Simulation summary

| Compound | Symmetry | System | Theory | Remark | Result |
|---|---|---|---|---|---|
| Mg1 Se2 Zn1 | P-4m2 | vanadium incorporated on the Mg sublattice, alloy with an ordered atomic arrangement | DD-RSH-CAM | this method missed its lab check on levels | emission width at 300 K (electron capture at charge +1) 0.41 eV |
| elementary step Al(CH3CH(CH2)CH3)2(Me-amd)* → Al(CH3CH(CH2)CH3)(Me-amd)* + CH3CH(CH2)CH3* over RuAl(110) with mixed Al/Ru termination | - | Me-amd: N,N'-dimethylacetamidinate | rev-vdW-DF2 | - | Al-C distance in the transition state (breaking bond) 2.54 Å; magnitude of the transition state's imaginary frequency (rigid slab) 105 cm-1; net Bader charge on the adsorbate in the transition state -0.43 e; zero-point correction to the forward barrier 0.00 eV |
| Ru2Al3 | I4/mmm | Cr on Al's site, the lowest of the inequivalent sites | RPBE on r2SCAN geometries | not checked against measurements | solution energy (against bulk Cr and bulk Al) 1.50 eV |
| clean monoclinic HfO2(001) | - | ordered monolayer of the carboxylic acid C13H23F3O2 (R-COOH → RCOO* + H*, R = 12,12,12-trifluorododecyl, H* on a surface anion) | rev-vdW-DF2 | this kind of calculation missed its lab check; at one density or more, includes a rearrangement of the surface | packing density with the lowest energy per molecule (out of 2.53 and 3.79) 2.53 molecules/nm² |
| cubic BN (F-43m) with S on 3.12% of the N sites (2.7×10²¹ cm⁻³) | - | periodic array of neutral dopants, at the undoped r2SCAN lattice, no spin-orbit coupling | HSE06 on r2SCAN geometries | this method missed its lab check | calculated change in the band gap on doping (between the host-like band edges) -0.356 eV |
| near-interface N_O in an a-SiO2/a-InGaZnO4 stack | - | 6.5 Å deep in a-InGaZnO4, measured from interface 1 | HSE | one site in one model; the glass itself may hold the carrier; includes a wider rearrangement of the stack; an unsure charge correction; this method missed its lab check | transition level above valence band of amorphous InGaZnO4 (+4/-1) 2.29 eV |
| gaseous H2SO4 | - | name: sulfuric acid | binary-encounter-Bethe (BEB) theory on G0W0 levels//ωB97X-D3(BJ) | this method missed its lab check | peak total electron-impact ionization cross section 9.07 Å² |
| anatase TiO2 | I41/amd | N on O's site, net spin 1 μB at charge +2 and 0 μB at charge +1, in a metastable form at charge +2 | HSE | one charge is never the lowest (negative U); such energies were too low in their lab check | vertical photoionization energy (electron release from charge +1) 2.54 eV |
| IGZO | P2/m | substitutional technetium on the gallium site, Ga and Zn ordered in rows, charge 0, spin 2, about Cs symmetry, nucleus: Ga with 5 O at 1.91 to 2.02 Å, 3.15 Å from the atom with the most spin | HSE | the isotropic part lacks core polarization | principal ⁶⁹Ga hyperfine value (smallest in size) 22.7 MHz; principal ⁶⁹Ga hyperfine value (middle in size) 22.7 MHz; principal ⁶⁹Ga hyperfine value (largest in size) 25.5 MHz |
| wurtzite GaN | P63mc | Os on Ga's site, charge 0, spin 1/2, about Cs symmetry, nucleus: Ga with 4 N at 1.93 to 1.95 Å, 3.13 Å from the atom with the most spin, mean of 2 alike | DD-PBE0 on HSE06 geometries | the sign means little, as η is near 1 | quadrupole coupling eQVzz/h of ⁶⁹Ga -6.12 MHz |
| pristine Pd(111) | - | surface Pd atom (bonded to 9 Pd, and to C of the adsorbate; 0.2 Å above the adsorbate-free surface's top heavy atom; one of 2 alike) beside reacted AlEt3 (split into C2H5Al (on Pd) and 2 × C2H5 (on Pd)), θ = 0.95 nm⁻² | RPBE ΔSCF on r2SCAN+rVV10 geometries | its lab check passed, but had no case like this; other products may be lower | core-level Pd 3d5/2 binding energy (from the Fermi level, calibrated to one measured line) 335.83 eV; core-level Pd 3d5/2 binding-energy shift (relative to the substrate's own line) 0.74 eV |
| clean Ge(100) (p(2×2), buckled dimers) | - | one impact of a neutral 25 eV Ar atom, normal incidence, impact parameter 1.00 Å to Ge (1.6 Å below the top) and 1.57 Å to another Ge (3.0 Å below the top), slab at 0 K, depths below the host's highest atom, negative above it | r2SCAN molecular dynamics | one trajectory, not a mean | gain in potential energy (at 1.2 fs) -0.03 eV; gain in potential energy (at 7.1 fs) 0.02 eV; gain in potential energy (at 13 fs) 0.37 eV; gain in potential energy (at 19 fs) 1.86 eV; gain in potential energy (at 25.4 fs) 5.98 eV; gain in potential energy (at 32.9 fs) 11.21 eV |
| AlSb | F-43m | Ge on Al's site at the Sb core of the 90° Shockley partial, Burgers vector 1/6⟨112⟩, line along ⟨110⟩, glide plane (111), core structure: glide set, with the double-period reconstruction, one defect per 17.5 Å of line | HSE06 on r2SCAN geometries | the same calculation in r2SCAN missed its lab check in Si; includes the potential of a charged line, which depends on the cell | binding energy to the dislocation (positive if they attract, Fermi level at mid-gap, charge -2 at the core and +1 in the bulk) 0.63 eV; binding energy to the dislocation (positive if they attract, charge +1) -0.03 eV; binding energy to the dislocation (positive if they attract, charge -1) 1.43 eV |
| As1 Ga1 | - | Sn_Ga–v_Ga, charge 0, spin 1, about Cs symmetry, nucleus: Ga with 4 As at 2.44 to 2.47 Å, 2.44 Å from the atom with the most spin | HSE | probably depends on the cell's size; the isotropic part lacks core polarization | isotropic ⁶⁹Ga hyperfine coupling a -23.3 MHz; axial ⁶⁹Ga hyperfine coupling b (A∥ = a + 2b) 1.35 MHz |
| aqueous conversion of [Fe(C2H4NO2)2(H2O)2] (octahedral, quintet, ligand bound by 2 amine N and 2 carboxyl O) to [Fe(C2H4NO2)2(H2O)] (trigonal bipyramidal, quintet, ligand bound by 2 amine N and 2 carboxyl O) | - | balanced by liquid water; ligand, in any protonation state: glycinate | PBE0-D3(BJ)/SMD//B3LYP-D4 with no outer waters | not checked against measurements | standard Gibbs energy change at 25 °C -1.8 kJ/mol |
| wurtzite GaN with Zn on 12.5% of the cation sites and Ge on 12.5% of the cation sites | - | stress-free, one quasi-random Ga36Zn6Ge6N48 cell, single domain | HSE | not checked against measurements | piezoelectric constant e33 0.69 C/m²; piezoelectric constant e31 -0.40 C/m²; piezoelectric constant e15 -0.28 C/m²; piezoelectric constant e31,f of a clamped film -0.57 C/m² |
| (111)-oriented silicon with hydrogen surface termination outside the reaction site | - | band of the symmetric Si-Cl stretch of Cl bonded to Si (mixed with the Si-Si stretch of SiH bonded to two Cl and Si; one mode per cell) at the reacting site after the step SiH2Cl2(g) → SiHCl2* + H* (at two neighbouring top atoms (bare Si and bare Si)), cell area 1.2 nm² | r2SCAN+rVV10 | the product may have lower forms | share of the named motion in the band 67 % |
| layer of N atoms adsorbed on the (100) surface of NiAl terminated by Al | - | θ_N = 4.5 atoms/nm² | r2SCAN+rVV10 on rescaled rev-vdW-DF2 geometries | the same calculation in rev-vdW-DF2 missed its lab check on pure metals; the clean slab may be magnetic | mean adsorption energy per N atom (N taken from gaseous NH3 minus 3/2 H2, negative if exothermic) -0.58 eV |
| the aqueous cleavage of the Ge-N bond of GeF3-NH2 (a cluster model of the oxidised surface of a nitride of Ge) by HCl | - | 3 further explicit waters, etchant at 1 mol/L, its parts already together, associative path | DLPNO-CCSD(T)/CBS//B3LYP-D4 plus ωB97M-V/SMD solvation | this method missed its lab check | Gibbs energy of the product complex relative to the separated reactants (25 °C) -75.8 kJ/mol |
| free-standing (111) slab of polar orthorhombic (Pca21) ZrO2 with 6 cation layers | - | polar axis c, with 1 × (OH⁻ added on the positive face and H⁺ added on the negative face), doped with 1 Si for Zr per 46 Å² cell, dopants in the outermost cation layer at the polarization's negative face | one-shot HSE06 on r2SCAN+rVV10 orbitals and geometries | not checked against measurements; includes a lasting rearrangement of the host; sensitive to the arrangement of H; the k-mesh can miss a band edge | ionisation energy (polarization's positive face) 7.29 eV; ionisation energy (polarization's negative face) 7.63 eV; electron affinity (polarization's positive face) 2.27 eV; electron affinity (polarization's negative face) 2.61 eV; calculated band gap (counting any surface states) 5.02 eV |
| Pd2 Si1 | P-62m | vacancy-mediated Pt diffusion, substitutional on the Pd site, paired with V_Pd | optB86b-vdW on r2SCAN geometries | not checked against measurements; activation energies built on it missed their lab check | migration barrier (along [001]) 1.14 eV; upper bound on the migration barrier (in all three dimensions) 1.39 eV; top of the highest hop in which the guest moves (above the lowest guest-vacancy pair) 1.00 eV |
| low quartz (SiO2) | - | Cd_Si defect, charge +2, spin 2, about C2 symmetry, nucleus: Cd with 4 O at 2.12 to 2.13 Å, part of the defect, 2.12 Å from the atom with the most spin | DD-PBE0 on HSE06 geometries | a lower, rearranged state exists; the ground state is unsure; the isotropic part lacks core polarization | isotropic ¹¹¹Cd hyperfine coupling a 116 MHz; axial ¹¹¹Cd hyperfine coupling b (A∥ = a + 2b) 2.49 MHz |
| surface reaction Mo(CH2CHCH2)4(ads) + H(ads) → Mo(CH2CHCH2)3(ads) + CH3CHCH2(ads) on Mo(110) bearing 11.4 preadsorbed H per nm² | - | surface cell area 1.75 nm² | optB88-vdW//rev-vdW-DF2 | the same calculation in rev-vdW-DF2 missed its lab check on clean surfaces' barriers; the barrier may be too high, as the path starts above the reactants' lowest state; an earlier saddle may be higher; the clean surface's cell may differ in width; the clean surface's value is doubtful | energy of the transition state less that on the clean surface, both relative to the gas 1.44 eV |
| S3 Se1 Zn4 | P-43m | Mo_i defect, alloy with an ordered atomic arrangement | HSE | a lower state may be missing; less sure for a partly filled d or f shell; the host's gap may be too narrow; this method missed its lab check | transition level above valence band (+3/+2) 0.73 eV; transition level below conduction band (+3/+2) 2.30 eV; transition level above valence band (+2/+1) 1.63 eV; transition level below conduction band (+2/+1) 1.41 eV; transition level above valence band (+1/0) 2.55 eV; transition level below conduction band (+1/0) 0.49 eV |
| rhombohedral YOF | - | Pt_Y defect | DD-RSH-CAM | - | distance from the Pt atom to its nearest neighbour, O (charge 0) 1.90 Å; displacement of the Pt atom from the lattice site (charge 0) 1.00 Å; distance from the Pt atom to its nearest neighbour, O (charge -1) 1.96 Å; displacement of the Pt atom from the lattice site (charge -1) 1.16 Å; distance from the Pt atom to its nearest neighbour, O (charge -2) 2.05 Å; displacement of the Pt atom from the lattice site (charge -2) 1.07 Å |
| MoO2Br2* + SiCl3* → MoO2Br* + SiBrCl3* on Mo5Si3(110) (Si termination) | - | - | harmonic transition-state theory on r2SCAN+rVV10//rev-vdW-DF2 | the same calculation in rev-vdW-DF2 missed its lab check on barriers; only an estimate, as no saddle converged | log10 of the forward rate constant in s⁻¹ (200 °C, per site at unit coverages) -1.8; log10 of the forward rate constant in s⁻¹ (300 °C, per site at unit coverages) 0.9; log10 of the forward rate constant in s⁻¹ (400 °C, per site at unit coverages) 2.8; log10 of the backward rate constant in s⁻¹ (300 °C, per site at unit coverages) 8.9 |
| single interstitial Co atom in a-Ge2As3Se5 | - | q = +1, EF = Eg/2 above the VBM, average of the lowest-energy sites of all cells | HSE06 on r2SCAN geometries | not checked against measurements; a learned potential made the glass; the guest binds to a flaw of the glass in some cells | solution energy (against a free Co atom) -3.57 eV |
| 4H-SiC(000-1) with all other sites capped by H | - | reaction B(CH3)3(g) → B(CH3)2* + CH3* (dissociative adsorption) at two neighbouring top atoms (bare C and bare C), 0.98 nm² surface cell | r2SCAN+rVV10 | - | length of the new B-C bond in the product 1.58 Å; length of the new C-C bond in the product 1.54 Å |
| hydroxylated wurtzite ZnO(10-10), with 3.0 terminal OH, 3.0 bridging OH and 3.0 H2O per nm² | - | surface Zn atom (bonded to 3 O, and to Cl of the adsorbate; 1.6 Å below the adsorbate-free surface's top heavy atom) beside reacted SiMe3Cl (split into C3H10OSi (with OH from the slab, with no bond to the surface) and Cl (on Zn)), coverage 0.75 per nm² | r2SCAN ΔSCF on r2SCAN+rVV10 geometries | its lab check passed, but had no case like this; its calibration, in a metal, may not carry over; other products may be lower | core-level Zn 2p3/2 binding energy (from the vacuum level of the adsorbate-free surface, calibrated to one measured line) 1026.28 eV |
| amorphous gallium zinc oxide with an atomic Ga:Zn ratio of 1:1 | - | Ga atom (bonded to 4 O at 1.80 to 1.84 Å), defect-free, melt-quenched sample 8 | r²SCAN | such values missed their lab check; a learned potential made the glass | quadrupole coupling C_Q of ⁷¹Ga -7.7 MHz; field-gradient asymmetry η 0.84 |
| the reaction SiH3N(CH3)2* → N(CH3)2* + SiH3* on Co/Si-terminated CoSi(100) precovered with 2.6 acac per nm² | - | 1.56 nm² cell, acac: acetylacetonate | r2SCAN+rVV10//rev-vdW-DF2 | the same calculation in rev-vdW-DF2 missed its lab check on clean surfaces' barriers; it may split as it lands; the energy of spin polarization is rev-vdW-DF2's; only an estimate, as no saddle converged; the slab's lower magnetic state isn't used | activation barrier from the adsorbed reactant 1.46 eV |
| LaF3(0001) | - | top La atom (originally bonded to 9 F) carrying 1 NH2 (the surface has 1 F fewer), 1.33 nm² surface cell | r2SCAN+rVV10 | - | Bader charge of the La atom 2.35 e; total Bader charge of the ligands -0.65 e; outward displacement of the La atom 0.01 Å; length of the La atom's shortest bond to the surface 2.40 Å; number of the La atom's remaining bonds to the surface 8 |